Calculated properties

Calculations on O$_7$Pb$_2$SrZr in C2 with DFT (r2SCAN) yield a ΔH$_f$ of -2.07 eV/atom.

Calculations on Pt$_2$Si$_2$Y in I4/mmm with DFT (r2SCAN) yield a ΔH$_f$ of -1.10 eV/atom.

Calculations on BaMg$_3$Se$_4$ in Pm$\bar{3}$m with WC (remark: doubtful: it includes the strain energy of another functional's geometry) yield a ΔH$_f$ of -1.19 eV/atom.

Calculations on Mg2GaPN4 in Pmn21 with PET-OMat-S (machine-learned potential) yield a ΔH$_f$ of -0.85 eV/atom.

With hybrid DFT (HSE06), we obtain for MgZn2CdTeSSe2 in Pm a ΔH$_f$ of -0.89 eV/atom.

Calculations on defect chalcopyrite manganese selenogallate with hybrid DFT (HSE06) (remark: doubtful: it includes the strain energy of another functional's geometry) yield a ΔH$_f$ of -0.81 eV/atom.

With DFT (r2SCAN), we obtain for ordered MgSn$_{0.5}$Ge$_{0.5}$S$_3$ in R3 a ΔH$_f$ of -0.85 eV/atom.

With DFT-LDA, we obtain for TaZr3 in Pmm2 (remark: doubtful: it includes the strain energy of another functional's geometry) a ΔH$_f$ of 0.14 eV/atom.

With hybrid DFT (HSE06), we obtain for Mg2CdZn3S6 in P3m1 a ΔH$_f$ of -0.95 eV/atom.

Calculations on ordered BeSe$_{0.75}$S$_{0.25}$ in Amm2 with DFT (r2SCAN) yield a ΔH$_f$ of -0.94 eV/atom.

Calculations on ordered ScTe$_{0.5}$S$_{0.5}$ in P6$_3$/mmc with PET-MAD-S 1.6 (machine-learned potential) yield a ΔH$_f$ of -1.77 eV/atom.

Calculations on AgAlAu$_5$ in P4/mmm with DFT (r2SCAN) yield a ΔH$_f$ of -0.17 eV/atom.

With DFT-LDA, we obtain for ordered InPSTe$_{0.5}$Se$_{2.5}$ in P1 (remark: doubtful: it includes the strain energy of another functional's geometry) a ΔH$_f$ of -0.21 eV/atom.

With r2SCAN+D3(BJ), we obtain for Br$_2$ClSc in C2/m a ΔH$_f$ of -2.28 eV/atom.

With MACE-MPA-0 (machine-learned potential), we obtain for Ti2PtPd in P4/mmm a ΔH$_f$ of -0.73 eV/atom.

With optPBE-vdW, we obtain for Te$_2$Zr$_3$ in I4/mmm a ΔH$_f$ of -0.72 eV/atom.